DFT results

| Compound | System | Functional | e²qQ/h of ²⁷Al [MHz] | Voronoi spin population of the atom [electrons] |
|---|---|---|---|---|
| AlN | Ir replacing Al (Ir(Al)), charge -1, spin 3/2, about C3v symmetry, nucleus: Al with 4 N at 1.88 to 1.90 Å, 5.3 Å from the atom with the most spin, mean of 6 alike | r2SCAN on HSE06 geometries | 1.82 | 0.001 |